{"formula": "elementary step CHCCHCHCHCC* + * → CCCHCHCHCC* + H* on Rh(100)", "xc": "optB88-vdW//rev-vdW-DF2", "remark": "not checked against measurements", "reaction energy for separately adsorbed reactants and products [eV]": 0.33}
{"formula": "Fe_In + H near the interface of amorphous HfO₂ on amorphous In₂O₃", "case": "at a depth of 3.0 Å in amorphous In₂O₃ from interface 1", "xc": "HISS", "remark": "one site in one model; shallow levels aren't counted; includes a wider rearrangement of the stack; a more oxidized form may be more stable", "stable defect charge at EF − EV = 0, with EV that of a-In₂O₃ [e]": 4, "stable charge state at the CBM of amorphous In₂O₃ [e]": 1}
{"formula": "ordered In₀.₅Al₀.₅P", "sg": "P4̄m2", "case": "point defect Zr_Al", "xc": "HSE06", "remark": "this method missed its lab check on levels", "full width at half maximum of the emission band at 300 K for hole capture at charge 0 [eV]": 0.22}
{"formula": "2H-MoTe2 (P63/mmc) with Br on 1.56% of the Te sites (4.1×10²⁰ cm⁻³)", "case": "bulk layered crystal, periodic array of neutral dopants, at the undoped r2SCAN+rVV10 lattice, site symmetry 3m, no spin-orbit coupling", "xc": "LAK on r2SCAN+rVV10 geometries", "remark": "the same calculation in HSE06 missed its lab check; another form is close in energy, and other methods may prefer it", "calculated change in Eg on adding as many electrons to the undoped host in jellium [eV]": 0.001}
{"formula": "amorphous Y2O3", "case": "one He atom, at one cell's bottleneck, in a ring of 3 Y and 3 O atoms, centred 1.93 Å from the nearest atom of the undisturbed glass, closest contact He to O 2.12 Å", "xc": "r2SCAN+rVV10", "remark": "not checked against measurements; a learned potential made the glass", "permeation energy barrier ΔE_perm (top of the easiest pathway through the glass, with the free gas as zero) [eV]": 1.40, "energy barrier for diffusion along the easiest path through the glass (highest point minus lowest-energy site) [eV]": 1.13, "zero-point contribution to the permeation barrier [eV]": 0.09}
{"formula": "AlIr", "sg": "Pm3̄m", "case": "interstitial Br diffusion, highest-energy TS for 3D migration, Br coordination: 4 Al + 2 Ir", "xc": "r2SCAN", "remark": "the real crystal is probably full of vacancies, unlike this ideal one", "Br Bader charge [e]": -0.92, "volume of the Br atom's Bader basin [Å3]": 16.2}
{"formula": "first transition state in the aqueous cleavage of the Si-Sb bond of SiH2(OH)-SbH2 (a cluster model of antimony-doped silicon) by acid hydrolysis with H3O⁺", "case": "3 further explicit waters, etchant at 1 mol/L, associative path; at this point: 2 H transfers", "xc": "ωB97M-V/SMD//B3LYP-D4", "Si–Sb(leaving group) Wiberg bond index": 0.89, "IAO net charge q(Si) of the central atom [e]": 0.94, "IAO partial charge of the leaving antimony atom [e]": 0.56}
{"formula": "ZnSe (zinc(II) selenide)", "sg": "F4̄3m", "case": "Fe substituting for Zn at the Se core of a 30° Shockley partial, dislocation with b = 1/6⟨112⟩ and u = ⟨110⟩ on the (111) slip plane, lowest-energy core found, one defect per 16.0 Å of dislocation", "xc": "dielectric-dependent r2SCAN hybrid on r2SCAN geometries", "remark": "the same calculation in r2SCAN missed its lab check in Si", "defect–dislocation binding energy for q = 0, positive for attraction [eV]": 0.16}
{"formula": "zinc-blende SiGe", "sg": "F-43m", "case": "Mn on Si's site, an ordered alloy, charge 0, spin 3/2, about C3v symmetry, nucleus: Si with 4 Ge at 2.40 Å, 7.84 Å from the atom with the most spin, mean of 6 alike", "xc": "DD-PBE0 on HSE06 geometries", "remark": "may be spin-contaminated; sensitive to the k-mesh; the isotropic part lacks core polarization", "isotropic hyperfine constant a(²⁹Si) [MHz]": 0.76, "A_dip(²⁹Si) (A∥ = A_iso + 2A_dip) [MHz]": 0.50}
{"formula": "(011̄2) surface of InF₃", "case": "ligand transfer F* + CCl4 → Cl* + CFCl3, which hands Cl to a top In atom (originally bonded to 6 F), simulation cell with a 1.17 nm² cross-section parallel to the surface", "xc": "r2SCAN+rVV10", "d(Cl–In) of the new bond in the product [angstrom]": 2.55}
{"formula": "elementary step CHCHO* + * → C₂H₂* + O* on Ir(100)", "xc": "harmonic transition-state theory on optB88-vdW//rev-vdW-DF2", "remark": "the same calculation in rev-vdW-DF2 missed its lab check on barriers", "decadic logarithm of the forward rate coefficient in s⁻¹ at 200 °C": 3.7, "decadic logarithm of the forward rate coefficient in s⁻¹ at 300 °C": 5.4, "decadic logarithm of the forward rate coefficient in s⁻¹ at 400 °C": 6.5, "log10(k_rev/s⁻¹) at 300 °C, per site at unit coverages": 1.1}
{"formula": "alpha-aluminium oxide", "case": "Vac_Al-C_Al pair, C3-symmetric defect with net charge +3", "xc": "RPBE at r2SCAN's lattice", "remark": "the ground state's spin is unsure", "average C–O bond length over 3 bonds to the defect C [angstrom]": 1.296}
{"formula": "La₂Hf₂O₇ in the amorphous state", "case": "reaction La-O + NH3 → La-NH2 + H-O of one molecule with one La-O bond, attack at La in 8-fold O coordination, breaking a typical 2.55 Å bond to O, which has 1 Hf and 3 La nearest neighbors and bond angles of 101°, 111° and 115° with that bond", "xc": "transition-state theory on r2SCAN+rVV10", "remark": "not checked against measurements; a learned potential made the glass; other bonds change too; the attacked bond doesn't fully break; a higher saddle may lie on the way; no tunnelling or back reaction", "log10 of the pre-exponential factor in s⁻¹ at 25 °C, including the zero-point contribution": 14.7, "log10 of the pre-exponential factor in s⁻¹ at 400 °C, including the zero-point contribution": 13.8, "log10 of the pre-exponential factor in s⁻¹ at 900 °C, including the zero-point contribution": 13.6}
{"formula": "Zn/Ta co-substituted rutile TiO₂ (4 Zn and 8 Ta per 12 f.u., each replacing one Ti)", "case": "lowest-energy configuration found, zero stress, SG P42/mnm, ideal rutile axes a ≤ b, single-domain, 0 K, strain held fixed", "xc": "PBEsol", "remark": "the same calculation in r2SCAN+rVV10 missed its lab check; undoped rutile TiO2 comes out much too soft", "isotropic average of the static dielectric tensor": 38.8, "static dielectric constant along a": 39.5, "εb(0)": 39.5, "zero-frequency relative permittivity for E ∥ c": 37.4}
{"formula": "wurtzite zinc(II) oxide", "case": "point defect Ba_Zn, charge q = 0, n_def = 1×10²⁰ cm⁻³", "xc": "PBEsol (partly with r2SCAN force constants) + T-matrix and Boltzmann transport", "remark": "the same calculation in r2SCAN missed its lab check", "average inverse relaxation time for phonon-defect scattering at 1.5 THz [ns⁻¹]": 220, "average inverse relaxation time for phonon-defect scattering at 2 THz [ns⁻¹]": 74, "average inverse relaxation time for phonon-defect scattering at 3 THz [ns⁻¹]": 60, "average inverse relaxation time for phonon-defect scattering at 4 THz [ns⁻¹]": 42}
{"formula": "O₃ on the bare RuO₂(110) surface", "case": "associative (non-dissociative) adsorption at 0.85 nm⁻²", "xc": "r2SCAN+rVV10", "remark": "this method missed its lab check; the slab's magnetism is unchecked; the slab's magnetism is probably much exaggerated; at best metastable, as a reacted form is lower in r2SCAN+rVV10", "adsorption energy E_ads (negative = exothermic) [eV]": -3.03}